Simulation summary

Crystal	Space group	Functional	Result
Nb2Ti2HfC4As	P6_3/mmc, #194	GGA-PBEsol	K0 244 GPa
CoNi2Pt	P4/mmm	r²SCAN	shear modulus μ 104 GPa; elastic modulus 269 GPa